Calculated properties

crystal	symmetry	functional	result
NaSbSe<sub>2</sub>	P4<sub>1</sub>22	r²SCAN+rVV10	energy above competing phases -52 meV/atom
Ag<sub>5</sub>Fe<sub>3</sub>Al<sub>2</sub>S<sub>10</sub> (silver iron aluminum sulfide)	Pm	r2SCAN	energy above competing phases 23 meV/atom
UNpWB6	Pbam	r2SCAN	energy above competing phases -6 meV/atom; states at Fermi level 0.35 per eV per atom
Tl2AuTaSe4	C2	vdW-DF-cx	energy above competing phases 36 meV/atom
CeTi<sub>2</sub>Si<sub>2</sub>C	P4/mmm	r2SCAN	energy above competing phases 17 meV/atom; states at Fermi level 0.54 per eV per atom
PtSnBr<sub>6</sub> (platinum tin bromide)	R3	rev-vdW-DF2	energy above competing phases 18 meV/atom
YBC<sub>3</sub>	Pbam	PBE	energy above competing phases 70 meV/atom; cohesive energy 7.04 eV/atom; states at Fermi level 0.16 per eV per atom
PH<sub>2</sub>F<sub>3</sub>	P1	r²SCAN+D4	energy above competing phases -6 meV/atom
K<sub>2</sub>S<sub>2</sub>O<sub>7</sub> (potassium disulfate)	P1	r2SCAN	energy above competing phases 18 meV/atom
MgCoGa	Pnma	r2SCAN	energy above competing phases 134 meV/atom; states at Fermi level 0.52 per eV per atom
CrRuBr<sub>6</sub> (chromium ruthenium bromide)	R3	r²SCAN+U+rVV10	energy above competing phases 8 meV/atom
intermetallic KBaHgBi	F-43m	PBE	energy above competing phases -30 meV/atom
NaHSe	Cc	r2SCAN	energy above competing phases 5 meV/atom
CeNH	F-43m	r2SCAN	energy above competing phases -31 meV/atom
Mn2NbSn	Fm-3m	r2SCAN	energy above competing phases -4 meV/atom; states at Fermi level 0.39 per eV per atom
FeNiSi (iron nickel silicide)	Pnma	PBE	energy above competing phases 46 meV/atom
ordered W<sub>0.5</sub>Mo<sub>0.5</sub>CrRh<sub>3</sub>	Amm2	r2SCAN	energy above competing phases 25 meV/atom; states at Fermi level 0.69 per eV per atom
Co<sub>2</sub>O(PO<sub>4</sub>)	C2/c	r²SCAN+rVV10	energy above competing phases 14 meV/atom
RbMn<sub>2</sub>Be<sub>2</sub>As<sub>3</sub> (rubidium manganese beryllium arsenide)	P4mm	r²SCAN+rVV10	energy above competing phases 39 meV/atom
Ag2Se	Pbcm	r²SCAN+D4	energy above competing phases 16 meV/atom
TmMg5Ir4	P4/m	r2SCAN	energy above competing phases 55 meV/atom; states at Fermi level 0.31 per eV per atom
PaMnSi<sub>2</sub> (protactinium manganese silicide)	P2<sub>1</sub>/m	r2SCAN	energy above competing phases 32 meV/atom
PbCuO2Br	Cmcm	r²SCANh	energy above competing phases 23 meV/atom
ZnVSiO<sub>4</sub>	Cmcm	r²SCAN+U	energy above competing phases 61 meV/atom